Within r2SCAN, a Zn atom (bonded to 4 O; 3.75 Å from the defect) at an O vacancy (charge 0; the missing O was bonded to 2 Ga and 1 Zn; nearest metals Ga at 2.1 Å, Ga at 2.4 Å, Zn at 2.6 Å, In at 3.6 Å and In at 3.6 Å) in InGaZnO₄ in a low-density amorphous state at 4.75 g/cm³ (remark: not checked against measurements; a learned potential made the glass; with the core hole its sign may differ) is found to have an initial-state Zn 1s core-level shift (CLS) from the mean Zn binding energy in the defect-free film of 0.53 eV and an initial-state zinc 1s core-electron binding energy minus that of the same atom without the defect of 0.03 eV.